{"formula": "B1 Co1", "sg": "Pnma", "xc": "DFT-LDA", "remark": "doubtful: the average over energy may be far from the value at the Fermi level itself, and can even change the other way", "density of states within about 0.2 eV of the Fermi level [states/eV per atom]": 0.184}
{"formula": "Pb3 Y1", "sg": "Pm-3m", "case": "in the YIn3 lattice", "xc": "PBE+SOC", "remark": "doubtful", "density of states within about 0.2 eV of the Fermi level [states/eV per atom]": 0.479, "mean Fermi velocity [10⁵ m/s]": 5.852}
{"formula": "A15 Cr3Si", "xc": "r²SCAN", "density of states within about 0.2 eV of the Fermi level [states/eV per atom]": 0.650}
{"formula": "B6 La1", "sg": "Pm-3m", "case": "at a pressure of 10 GPa", "xc": "WC", "density of states within about 0.2 eV of the Fermi level [states/eV per atom]": 0.121}
{"formula": "blue gold (AuIn2)", "case": "at a pressure of 4 GPa", "xc": "LAK", "density of states within about 0.2 eV of the Fermi level [states/eV per atom]": 0.269, "mean Fermi velocity [10⁵ m/s]": 13.54}
{"formula": "delta-Al3Ni2", "xc": "r²SCAN", "density of states within about 0.2 eV of the Fermi level [states/eV per atom]": 0.235}
{"formula": "Zr3CN2", "sg": "I4/mmm", "xc": "optB88-vdW", "density of states within about 0.2 eV of the Fermi level [states/eV per atom]": 0.271}
{"formula": "C1 V1 W1", "sg": "I-4m2", "xc": "r²SCAN", "density of states within about 0.2 eV of the Fermi level [states/eV per atom]": 0.660, "Drude plasma energy (mean over directions) [eV]": 3.935, "Drude plasma energy (in the basal plane) [eV]": 4.572, "Drude plasma energy (along c) [eV]": 2.158, "resistivity times mean free path, ρλ (mean over directions) [10⁻¹⁶ Ω m²]": 10.84, "resistivity times mean free path, ρλ (in the basal plane) [10⁻¹⁶ Ω m²]": 8.174}